Relaxed structures from a DFT study of these cases:
- MoCl5 adsorbed on a full inhibitor layer of benzoic acid (bound by PhCOOH + OH* → C7H5O2* + H2O; 3.4 per nm²) on amorphous SiO2 with 4.1 OH per nm²
- the reaction [C7H5O2]* + MoCl5 → Cl* + [C7H5O2]MoCl4 at a full inhibitor layer of benzoic acid (bound by PhCOOH + OH* → C7H5O2* + H2O; 3.4 per nm²) on amorphous SiO2 with 4.1 OH per nm²
- the reaction O-H* + MoCl5 → O-MoCl4* + HCl at a full inhibitor layer of benzoic acid (bound by PhCOOH + OH* → C7H5O2* + H2O; 3.4 per nm²) on amorphous SiO2 with 4.1 OH per nm²
- MoCl5 adsorbed on a full inhibitor layer of benzoic acid (bound by PhCOOH + OH* → C7H5O2* + H2O; 3.4 per nm²), less one molecule per cell, on amorphous SiO2 with 4.1 OH per nm²
- the reaction O-H* + MoCl5 → O-MoCl4* + HCl at a full inhibitor layer of benzoic acid (bound by PhCOOH + OH* → C7H5O2* + H2O; 3.4 per nm²), less one molecule per cell, on amorphous SiO2 with 4.1 OH per nm²
- the reaction [C7H5O2]* + MoCl5 → Cl* + [C7H5O2]MoCl4 at a full inhibitor layer of benzoic acid (bound by PhCOOH + OH* → C7H5O2* + H2O; 3.4 per nm²), less one molecule per cell, on amorphous SiO2 with 4.1 OH per nm²

They can include metastable forms and reference structures, such as a clean host or a free molecule. Learned potentials proposed many of the starting structures, and made any amorphous part.

A slab (C28Cl4H27MoO64Si29, net moment 1 μB), relaxed in r2SCAN+rVV10 with the first 34 atoms held:
153
Lattice="12.0481 0 0 -0.1842 12.0409 0 0 0 30" pbc="T T F"
H 6.495 8.504 6
H 1.397 2.37 6.221
H 5.891 4.253 6.189
H 11.44 11.547 6.236
O 0.269 11.591 6.618
O 0.771 2.226 6.933
O 8.161 3.645 7.092
H 10.633 4.226 7.212
Si 6.606 3.958 7.436
Si 6.571 8.685 7.449
Si 0.771 0.764 7.654
O 7.192 10.182 7.744
H 2.94 4.14 7.884
Si 9.444 3.98 8.027
O 5.941 2.668 8.148
O 7.549 7.546 8.092
O 5.076 8.57 8.086
O 2.237 0.405 8.21
O 6.488 5.182 8.481
O 9.145 0.083 8.704
O 11.695 0.874 8.784
O 9.067 5.368 8.81
O 3.884 10.753 8.875
O 9.703 2.679 8.951
Si 7.654 6.183 8.968
Si 7.948 10.878 9.001
Si 3.326 0.06 9.346
Si 10.2 1.178 9.301
Si 4.285 9.267 9.312
O 8.806 9.659 9.647
O 2.968 8.441 9.835
O 6.863 11.426 10.101
O 5.329 9.28 10.562
O 2.308 11.819 10.685
Si 3.007 4.299 9.331
O 3.016 5.894 9.474
O 4.475 1.16 9.66
Si 5.355 2.518 9.658
O 4.375 3.745 9.986
O 1.798 3.596 10.153
O 7.298 6.457 10.515
Si 2.857 7.026 10.582
O 6.531 2.636 10.781
O 10.335 1.094 10.902
Si 9.191 9.464 11.217
O 1.416 6.8 11.293
O 11.728 3.281 11.547
O 10.677 9.973 11.498
O 4.13 7.05 11.596
O 9.047 3.178 11.745
Si 1.296 3.312 11.67
O 9.004 7.953 11.73
Si 7.123 11.494 11.706
Si 10.457 2.365 11.912
Si 4.986 8.398 11.934
Si 7.608 2.462 11.969
Si 7.668 7.062 11.958
Si 1.967 0.285 12.12
O 7.935 0.882 12.051
O 8.174 10.358 12.103
O 1.942 1.916 12.213
O 0.28 11.804 12.268
O 6.425 7.955 12.526
O 1.696 4.57 12.642
Si 1.178 6.111 12.745
Si 11.436 10.583 12.785
O 5.896 11.325 12.77
O 4.053 9.263 12.933
O 8.02 5.903 13.006
O 2.711 11.567 13.201
O 11.695 6.141 13.311
O 0.281 9.349 13.324
O 10.748 1.797 13.39
O 7.097 2.818 13.473
O 1.929 7.153 13.756
O 10.378 11.206 13.871
Si 3.314 10.28 13.959
Si 10.293 0.667 14.431
Si 1.142 8.457 14.365
Si 5.818 11.457 14.383
O 9.296 4.155 14.466
O 5.54 5.165 14.494
Si 8.573 5.597 14.48
O 8.741 0.982 14.767
Si 7.43 1.922 14.782
O 6.178 0.905 14.925
Si 11.283 6.478 14.859
O 9.689 6.708 14.93
O 2.285 9.456 14.908
O 4.439 10.89 14.946
O 6.989 10.52 15.139
O 1.007 0.1 15.233
H 9.583 3.825 15.348
O 0.043 7.802 15.381
C 6.101 5.305 15.548
O 7.412 5.686 15.643
O 11.716 5.205 15.764
O 11.049 0.857 15.884
H 3.772 4.133 15.965
C 0.266 0.453 16.123
O 7.381 2.76 16.19
Cl 5.409 8.273 16.411
O 0.728 3.525 16.728
Mo 6.992 9.89 16.834
O 9.449 3.242 16.927
C 4.221 4.459 16.895
C 0.117 4.554 16.855
C 5.466 5.086 16.868
C 8.295 2.932 17.164
H 2.326 11.554 17.162
Cl 8.449 8.285 17.436
H 10.901 6.959 17.457
C 0.62 0.444 17.556
Cl 8.545 11.433 17.622
H 5.911 1.863 17.911
C 1.665 11.938 17.93
H 7.029 5.991 18.026
H 2.621 3.749 18.115
C 3.577 4.256 18.107
C 6.06 5.51 18.058
H 10.857 1.382 18.219
C 11.837 5.151 18.174
C 11.182 6.372 18.32
Cl 5.551 10.741 18.357
C 11.796 0.94 18.525
C 7.775 2.738 18.524
C 6.53 2.155 18.75
H 0.648 3.473 19.184
C 0.154 4.427 19.312
C 4.154 4.714 19.287
C 5.394 5.343 19.262
C 2.011 11.878 19.271
H 9.541 3.588 19.397
C 8.579 3.132 19.597
C 10.893 6.863 19.587
H 2.956 11.435 19.563
H 10.391 7.817 19.688
C 0.101 0.877 19.865
C 6.093 1.959 20.05
C 1.322 0.325 20.239
H 5.124 1.507 20.227
H 3.637 4.573 20.23
H 5.85 5.689 20.182
H 11.468 1.26 20.618
C 11.909 4.915 20.575
C 11.254 6.135 20.715
C 8.13 2.945 20.893
C 6.888 2.355 21.119
H 1.592 0.268 21.287
H 0.144 4.344 21.451
H 8.745 3.26 21.728
H 11.028 6.521 21.702
H 6.54 2.207 22.135

A slab (C28H28O64Si29), relaxed in r2SCAN+rVV10 with the first 34 atoms held:
149
Lattice="12.0481 0 0 -0.1842 12.0409 0 0 0 30" pbc="T T F"
H 6.495 8.504 6
H 1.397 2.37 6.221
H 5.891 4.253 6.189
H 11.44 11.547 6.236
O 0.269 11.591 6.618
O 0.771 2.226 6.933
O 8.161 3.645 7.092
H 10.633 4.226 7.212
Si 6.606 3.958 7.436
Si 6.571 8.685 7.449
Si 0.771 0.764 7.654
O 7.192 10.182 7.744
H 2.94 4.14 7.884
Si 9.444 3.98 8.027
O 5.941 2.668 8.148
O 7.549 7.546 8.092
O 5.076 8.57 8.086
O 2.237 0.405 8.21
O 6.488 5.182 8.481
O 9.145 0.083 8.704
O 11.695 0.874 8.784
O 9.067 5.368 8.81
O 3.884 10.753 8.875
O 9.703 2.679 8.951
Si 7.654 6.183 8.968
Si 7.948 10.878 9.001
Si 3.326 0.06 9.346
Si 10.2 1.178 9.301
Si 4.285 9.267 9.312
O 8.806 9.659 9.647
O 2.968 8.441 9.835
O 6.863 11.426 10.101
O 5.329 9.28 10.562
O 2.308 11.819 10.685
Si 3.01 4.303 9.332
O 2.992 5.898 9.476
O 4.47 1.167 9.66
Si 5.362 2.519 9.67
O 4.381 3.753 9.984
O 1.8 3.6 10.155
O 7.285 6.477 10.504
Si 2.85 7.027 10.594
O 6.525 2.627 10.814
O 10.35 1.104 10.903
Si 9.208 9.478 11.211
O 1.428 6.782 11.345
O 10.698 9.996 11.484
O 11.737 3.293 11.573
O 4.145 7.035 11.581
Si 1.311 3.317 11.675
O 9.001 7.969 11.727
Si 7.105 11.493 11.703
O 9.039 3.179 11.778
Si 10.455 2.374 11.915
Si 7.65 7.092 11.938
Si 4.97 8.406 11.923
Si 7.599 2.45 12.02
Si 2.028 0.283 12.146
O 7.941 0.869 12.074
O 8.195 10.374 12.099
O 1.957 1.915 12.203
O 0.352 11.784 12.401
O 6.412 7.98 12.524
O 1.743 4.557 12.665
O 5.861 11.281 12.707
Si 1.233 6.106 12.819
Si 11.432 10.572 12.804
O 3.976 9.254 12.867
O 7.965 5.919 12.987
O 2.8 11.635 13.258
O 10.734 1.817 13.396
O 0.224 9.311 13.361
O 7.118 2.794 13.533
O 11.78 6.04 13.464
O 1.966 7.204 13.776
O 10.339 11.224 13.838
Si 3.389 10.292 13.967
H 7.966 10.234 14.285
Si 1.165 8.493 14.405
Si 5.98 11.27 14.361
Si 10.295 0.681 14.452
Si 8.455 5.907 14.516
Si 7.392 1.863 14.846
O 9.69 6.947 14.751
O 6.236 0.751 14.866
O 8.796 1.058 14.879
H 0.83 2.428 14.857
H 2.985 3.663 14.876
O 8.944 4.406 14.869
O 5.501 5.369 14.859
Si 11.247 6.585 14.909
O 2.281 9.542 14.89
O 7.201 10.343 14.859
O 4.598 10.691 14.942
C 1.669 2.06 15.436
O 0.099 7.822 15.444
C 2.868 2.756 15.454
H 9.67 4.361 15.504
C 5.973 6.272 15.506
O 7.309 6.54 15.509
O 11.253 0.858 15.754
C 0.283 0.105 16.148
O 11.202 5.38 16.066
C 1.538 0.877 16.165
C 3.915 2.3 16.242
O 7.225 2.772 16.217
H 3.455 5.984 16.214
H 4.829 2.878 16.273
O 1.369 5.232 16.268
C 5.225 7.173 16.403
O -0.019 10.989 16.456
C 0.278 4.889 16.656
C 3.895 6.855 16.677
H 6.84 8.55 16.75
C 2.616 0.389 16.907
C 3.794 1.114 16.964
C 5.817 8.296 16.986
H 6.985 4.904 17.315
C 7.168 2.191 17.444
H 2.321 11.488 17.431
H 4.632 0.743 17.544
C 3.159 7.651 17.539
O 7.37 1.013 17.622
H 9.916 3.895 17.552
C 0.02 3.924 17.736
H 2.125 7.403 17.747
C 5.069 9.098 17.837
C 10.782 3.477 18.05
C 3.746 8.773 18.119
H 2.114 3.758 18.153
C 6.751 4.518 18.296
H 5.52 9.985 18.269
C 1.125 3.405 18.416
C 6.817 3.143 18.52
H 3.165 9.398 18.786
C 10.608 2.489 19.007
H 6.338 6.442 19.147
H 9.614 2.122 19.23
C 6.396 5.375 19.329
C 0.945 2.43 19.381
C 11.714 1.962 19.667
C 6.534 2.629 19.788
H 6.595 1.558 19.941
H 1.805 2.021 19.897
H 11.575 1.182 20.406
C 6.103 4.858 20.585
C 6.173 3.486 20.815
H 5.817 5.526 21.389
H 5.944 3.088 21.796

A slab (C28Cl5H28MoO64Si29, net moment 1 μB), relaxed in r2SCAN+rVV10 with the first 34 atoms held:
155
Lattice="12.0481 0 0 -0.1842 12.0409 0 0 0 30" pbc="T T F"
H 6.495 8.504 6
H 1.397 2.37 6.221
H 5.891 4.253 6.189
H 11.44 11.547 6.236
O 0.269 11.591 6.618
O 0.771 2.226 6.933
O 8.161 3.645 7.092
H 10.633 4.226 7.212
Si 6.606 3.958 7.436
Si 6.571 8.685 7.449
Si 0.771 0.764 7.654
O 7.192 10.182 7.744
H 2.94 4.14 7.884
Si 9.444 3.98 8.027
O 5.941 2.668 8.148
O 7.549 7.546 8.092
O 5.076 8.57 8.086
O 2.237 0.405 8.21
O 6.488 5.182 8.481
O 9.145 0.083 8.704
O 11.695 0.874 8.784
O 9.067 5.368 8.81
O 3.884 10.753 8.875
O 9.703 2.679 8.951
Si 7.654 6.183 8.968
Si 7.948 10.878 9.001
Si 3.326 0.06 9.346
Si 10.2 1.178 9.301
Si 4.285 9.267 9.312
O 8.806 9.659 9.647
O 2.968 8.441 9.835
O 6.863 11.426 10.101
O 5.329 9.28 10.562
O 2.308 11.819 10.685
Si 3.006 4.301 9.332
O 3.005 5.897 9.463
O 4.471 1.163 9.658
Si 5.36 2.516 9.668
O 4.374 3.745 9.986
O 1.791 3.621 10.166
O 7.315 6.458 10.518
Si 2.859 7.024 10.579
O 6.521 2.619 10.809
O 10.329 1.094 10.905
Si 9.212 9.482 11.208
O 1.419 6.804 11.299
O 10.699 10.017 11.463
O 11.716 3.269 11.563
O 4.149 7.024 11.573
Si 1.286 3.321 11.678
O 9.021 7.974 11.731
Si 7.1 11.484 11.703
O 9.02 3.17 11.792
Si 10.434 2.359 11.923
Si 4.98 8.392 11.918
Si 7.58 2.443 12.028
Si 7.681 7.08 11.953
Si 2.023 0.293 12.145
O 7.923 0.862 12.09
O 8.188 10.363 12.097
O 1.961 1.929 12.205
O 0.336 11.821 12.398
O 6.422 7.956 12.518
O 1.653 4.586 12.667
O 5.853 11.252 12.697
Si 1.16 6.144 12.759
Si 11.415 10.605 12.789
O 3.977 9.235 12.858
O 8.042 5.94 13.027
O 11.671 6.173 13.332
O 0.224 9.352 13.339
O 2.788 11.621 13.253
O 10.705 1.815 13.41
O 7.073 2.795 13.526
O 1.901 7.191 13.766
O 10.285 11.237 13.795
Si 3.386 10.276 13.954
H 7.923 10.178 14.238
Si 5.968 11.257 14.35
Si 1.138 8.516 14.387
Si 10.231 0.676 14.451
Si 8.377 5.942 14.604
O 6.189 0.741 14.839
Si 7.326 1.873 14.849
O 5.548 5.305 14.829
O 8.744 1.089 14.889
H 2.721 3.787 14.949
Si 11.242 6.601 14.851
O 9.673 6.898 14.909
O 2.291 9.515 14.877
O 7.21 10.362 14.86
O 4.594 10.666 14.934
H 0.599 2.499 15.016
O 8.756 4.439 15.041
O 7.188 6.709 15.447
O 0.052 7.857 15.414
C 1.483 2.127 15.515
C 2.664 2.849 15.489
C 5.899 6.279 15.457
O 11.161 0.773 15.779
H 8.795 4.299 15.998
Cl 11.789 5 16.045
H 3.385 5.737 16.048
C 0.243 0.047 16.058
C 1.445 0.885 16.149
C 3.789 2.352 16.13
H 4.705 2.922 16.086
O 7.076 2.758 16.226
O 0.025 10.891 16.185
C 5.029 7.084 16.33
C 3.722 6.638 16.546
C 2.581 0.38 16.786
C 3.746 1.127 16.793
H 6.502 8.576 16.793
C 5.492 8.234 16.973
H 8.43 10.31 17.185
H 2.35 11.442 17.248
H 4.631 0.738 17.281
H 5.631 4.478 17.271
C 7.003 2.126 17.437
C 2.89 7.329 17.41
O 7.311 0.964 17.565
H 1.891 6.961 17.601
H 9.707 8.21 17.558
C 4.646 8.934 17.821
C 9.298 10.301 17.834
C 3.352 8.48 18.046
C 10.014 9.133 18.036
Cl 10.396 2.944 18.102
Cl 8.693 5.657 18.096
H 9.326 0.341 18.271
C 5.812 4.164 18.289
H 5.003 9.833 18.311
C 9.709 11.479 18.447
C 6.519 2.986 18.53
O 11.375 6.806 18.512
H 2.699 9.011 18.728
Mo 10.86 5.075 18.824
C 11.139 9.153 18.866
H 4.777 5.826 19.159
C 11.906 7.95 19.161
C 10.838 11.504 19.262
Cl 0.954 4.421 19.368
C 5.339 4.92 19.35
C 11.554 10.341 19.479
H 11.338 0.392 19.722
C 6.765 2.575 19.842
O 0.817 7.821 19.858
H 7.313 1.656 20.01
H 0.38 10.327 20.118
C 5.6 4.517 20.655
C 6.319 3.349 20.9
Cl 10.221 5.118 20.957
H 5.242 5.114 21.485
H 6.525 3.043 21.918

A slab (C21ClH23O62Si29), relaxed in r2SCAN+rVV10 with the first 34 atoms held:
136
Lattice="12.0481 0 0 -0.1842 12.0409 0 0 0 30" pbc="T T F"
H 6.495 8.504 6
H 1.397 2.37 6.221
H 5.891 4.253 6.189
H 11.44 11.547 6.236
O 0.269 11.591 6.618
O 0.771 2.226 6.933
O 8.161 3.645 7.092
H 10.633 4.226 7.212
Si 6.606 3.958 7.436
Si 6.571 8.685 7.449
Si 0.771 0.764 7.654
O 7.192 10.182 7.744
H 2.94 4.14 7.884
Si 9.444 3.98 8.027
O 5.941 2.668 8.148
O 7.549 7.546 8.092
O 5.076 8.57 8.086
O 2.237 0.405 8.21
O 6.488 5.182 8.481
O 9.145 0.083 8.704
O 11.695 0.874 8.784
O 9.067 5.368 8.81
O 3.884 10.753 8.875
O 9.703 2.679 8.951
Si 7.654 6.183 8.968
Si 7.948 10.878 9.001
Si 3.326 0.06 9.346
Si 10.2 1.178 9.301
Si 4.285 9.267 9.312
O 8.806 9.659 9.647
O 2.968 8.441 9.835
O 6.863 11.426 10.101
O 5.329 9.28 10.562
O 2.308 11.819 10.685
Si 3.007 4.301 9.331
O 3 5.896 9.47
O 4.47 1.165 9.659
Si 5.36 2.517 9.668
O 4.376 3.748 9.985
O 1.793 3.611 10.157
O 7.308 6.465 10.515
Si 2.854 7.026 10.584
O 6.52 2.623 10.81
O 10.337 1.099 10.903
Si 9.206 9.483 11.212
O 1.416 6.802 11.31
O 10.692 10.014 11.477
O 11.721 3.284 11.56
O 4.142 7.031 11.581
Si 1.291 3.32 11.672
O 9.011 7.975 11.736
Si 7.1 11.49 11.704
O 9.025 3.178 11.778
Si 10.439 2.37 11.914
Si 4.975 8.398 11.921
Si 7.587 2.445 12.021
Si 7.669 7.084 11.951
Si 2.021 0.293 12.143
O 7.934 0.867 12.076
O 8.187 10.371 12.1
O 1.957 1.927 12.204
O 0.337 11.814 12.389
O 6.414 7.958 12.524
O 1.681 4.578 12.659
O 5.853 11.277 12.703
Si 1.179 6.13 12.771
Si 11.425 10.597 12.794
O 3.981 9.247 12.864
O 8.018 5.932 13.016
O 0.236 9.342 13.336
O 2.781 11.628 13.256
O 10.718 1.822 13.397
O 11.704 6.129 13.375
O 7.092 2.792 13.525
O 1.925 7.186 13.767
O 10.327 11.235 13.831
Si 3.384 10.286 13.959
H 7.962 10.252 14.312
Si 1.15 8.504 14.384
Si 5.966 11.273 14.358
Si 10.271 0.689 14.452
Si 8.442 5.853 14.564
Si 7.362 1.869 14.845
O 5.52 5.231 14.772
O 6.207 0.756 14.854
O 8.769 1.061 14.871
O 8.92 4.338 14.865
Si 11.272 6.563 14.894
O 9.692 6.845 14.913
O 2.288 9.521 14.881
O 7.18 10.342 14.866
O 4.584 10.693 14.939
H 0.708 2.552 14.955
H 2.826 3.842 14.955
C 5.921 6.146 15.449
O 0.07 7.846 15.414
C 1.57 2.189 15.5
C 2.749 2.918 15.516
O 7.247 6.469 15.514
H 9.507 4.214 15.619
O 11.216 0.865 15.764
C 0.281 0.142 16.116
H 3.409 5.678 16.114
C 1.501 0.966 16.17
C 3.841 2.453 16.235
O 7.19 2.767 16.221
Cl 11.73 5.036 16.188
H 4.748 3.045 16.25
C 5.084 6.999 16.316
O 0.034 11.006 16.354
C 3.77 6.592 16.566
H 6.585 8.496 16.677
C 2.616 0.479 16.855
C 3.776 1.232 16.904
C 5.576 8.173 16.891
H 6.854 4.862 17.344
H 2.367 11.551 17.336
H 4.642 0.857 17.437
C 7.129 2.156 17.441
C 2.959 7.347 17.397
O 7.308 0.971 17.581
H 1.944 7.028 17.598
C 4.751 8.935 17.706
C 3.449 8.522 17.963
H 5.126 9.86 18.129
C 6.687 4.462 18.332
C 6.811 3.09 18.541
H 2.806 9.117 18.601
H 6.258 6.366 19.217
C 6.363 5.301 19.388
C 6.619 2.56 19.819
H 6.726 1.492 19.961
C 6.167 4.769 20.657
C 6.298 3.4 20.872
H 5.912 5.423 21.482
H 6.146 2.991 21.863
